First-principles data

tetragonal FeNi6 (100) (I4/mmm, #139), film 6.1 angstroms in thickness by GGA-PBEsol → surface energy 2.75 J/m2
orthorhombic Mg2YPd (Cmcm, #63), Cu_Pd, 1 out of 6 by AM05 → density of states within about 0.4 eV of the Fermi energy 0.582 states/eV per atom